Simulation summary

DFT-PBE predicts that NiCo2Sn2 (P3m1) has a calculated band gap of 0.00 eV.

PW91 predicts that wurtzite SZn (P63mc, no. 186) (uniaxial [11-20] strain of +2.4%) has a calculated band gap of 1.99 eV. Measurements on unstrained SZn (2H, P63mc) find a band gap of 3.91 eV (2 K, gap at Gamma).

DFT-PBE gives a sheet of MoRe2S5Se a calculated band gap of 0.30 eV.

GW (G0W0 from PBEsol) predicts that TiSiO4 (Cmmm) (+1% biaxial strain in the (001) plane) has a calculated band gap of 2.90 eV.

rVV10 predicts that cristobalite-like GeSe2 (I-42d) has a calculated band gap of 1.04 eV. Experimentally, GeSe2 (amorphous) has an optical gap of 2.2 eV (optical absorption).

DFT-PBE gives cubic Al2MoNi (Fm-3m, no. 225) a calculated band gap of 0.00 eV.

DFT-PBEsol gives cubic CsI3Pb (Pm-3m, no. 221) (fixed CsPbBr3 cell) (remark: doubtful) a calculated band gap of 0.41 eV.

DFT (LDA) gives Nb3Co2NiSi3 (P3m1) a calculated band gap of 0.00 eV.